Calculated properties

1. HfZr2Ni3Al3 in Amm2: DFT-PBE (remark: doubtful: it includes the strain energy of another functional's geometry) formation energy -0.64 eV per atom
2. Si clathrate VIII, aluminum on a lattice site (Al_Si) (site 2 of 4), 1 of 46 replaced: DFT-PBE lattice constant a 10.12 Å, mean distance from the doped site to its 4 nearest neighbours 2.474 Å, change in volume per atom 0.657 %
3. P4Te3 in R-3m, neutral P vacancy (6-fold site), 28-atom cell: PBE+D3(BJ) mean outward shift of the defect site's first shell of neighbours -0.084 Å, largest shift of a host atom 0.581 Å
4. GeSi2N4 in Cc, neutral interstitial silicon (Si_i), 28 atoms/cell: DFT-PBE theoretical widest gap near the Fermi level 1.554 eV, theoretical gap between filled and empty levels 1.554 eV